At the r²SCAN level, Ta5Nb3O12 in P1, #1 shows a largest principal value of the r2SCAN BTE lattice thermal conductivity tensor at 300 K of 14.24 W/m·K and a ratio of polycrystalline to single-crystal lattice thermal conductivity for 50 nm grains at 300 K in r2SCAN of 31 %.